When InGaN2 (P-4m2) is calculated with GFN1-xTB (tight binding), the mixing enthalpy with respect to F-43m InN and F-43m GaN is -63.44 meV/atom.